DFT results

Within r2SCAN+rVV10, BaNbO₃(100) (Pm3̄m) on a Cu(111) (Fm3̄m) substrate, lattice match 3 is found to have a work of separation of 1.54 J/m², a shortest distance across of 3.14 Å and a contact potential of -2.67 eV.
Within r2SCAN+rVV10, the Hf-ended SrHfO₃(010)/Zr(0001) interface is found to have a spacing of 1.51 Å.
Within r2SCAN+rVV10 with HSE06 band edges, LaRh(010) (Cmcm)/Y₂SiO₅(101̄) (C2/c) (remark: this method failed a lab check: a barrier's change between two metals on one substrate) is found to have an electron barrier of 1.86 eV and a hole barrier of 4.70 eV.
Within r2SCAN+rVV10, PdTe(101̄0) (P6₃/mmc) on a NbN(101̄0) (P6̄m2) substrate is found to have a work of separation of 0.654 J/m², a shortest distance across of 2.17 Å and a contact potential of -0.644 eV.
a CoTi electrode on amorphous Al₂O₃ was studied in r2SCAN with HSE06 band edges (remark: a learned potential made the glass; doubtful), where its hole barrier equals 4.54 eV.
SrO₂(001) (I4/mmm) on a Ge(100) (Fd3̄m) substrate was studied in r2SCAN+rVV10, where its work of separation equals 0.894 J/m², its shortest distance across equals 1.71 Å and its interface dipole equals 0.319 eV.
Within r2SCAN+rVV10 with HSE06 band edges, InGaN₂(100) (Pmc2₁) [wurtzite (11-20)]/ZnSnP₂(100) (I4̄2d), lattice match 2 is found to have a valence offset (film less substrate) of -0.993 eV and a conduction offset (film less substrate) of -1.12 eV.
Within r2SCAN+rVV10, titanium aluminum carbide (Ti₅Al₂C₃) in #166 is found to have a work of adhesion to Zn(0001) by r2SCAN+rVV10 of 3.35 J/m² and a wetting ratio with Zn(0001) by r2SCAN+rVV10 of 2.818.